DFT results

We ran HSE06 on r²SCAN geometries on a Zn atom (bonded to 4 O; 2.98 Å from the defect) at interstitial H (charge +1; as a hydroxyl; nearest metals Zn at 2.4 Å, Zn at 2.5 Å, In at 2.6 Å, Zn at 2.6 Å and Zn at 3.0 Å) in a-InZnO (In:Zn = 2:1) (remark: such values missed their lab check; a learned potential made the glass; the sign means little, as η is near 1) and found that its zinc-67 quadrupolar coupling C_Q is -18.6 MHz.
When a Zn atom (bonded to 4 O; 2.50 Å from the defect) at interstitial H (charge +1; as a hydroxyl; nearest metals Zn at 2.5 Å, Zn at 2.5 Å, Ga at 2.5 Å, In at 2.7 Å and In at 3.2 Å) in amorphous In-Ga-Zn oxide (In:Ga:Zn = 2:1:2) is calculated with LAK on r²SCAN geometries (remark: such values missed their lab check; a learned potential made the glass), the zinc-67 quadrupolar coupling C_Q is 19.3 MHz.
When a Zn atom (bonded to 4 O; 3.63 Å from the defect) at an O vacancy (charge 0; the missing O was bonded to 2 Ga and 1 Zn; nearest metals Zn at 1.5 Å, Ga at 1.9 Å, Ga at 2.4 Å, Zn at 3.2 Å and Zn at 3.4 Å) in a-GaZnO (Ga:Zn = 1:2) is calculated with LAK on r²SCAN geometries (remark: such values missed their lab check; a learned potential made the glass), the zinc-67 quadrupolar coupling C_Q is -14.7 MHz.
When a Zn atom (bonded to 4 O; 2.64 Å from the defect) at an O vacancy (charge +2; the missing O was bonded to 2 In and 1 Zn; nearest metals In at 2.1 Å, Zn at 2.2 Å, In at 2.3 Å, Zn at 2.6 Å and Zn at 3.2 Å) in amorphous In-Zn oxide (In:Zn = 1:2) is calculated with LAK on r²SCAN geometries (remark: such values missed their lab check; a learned potential made the glass), the zinc-67 quadrupolar coupling C_Q is 28.5 MHz.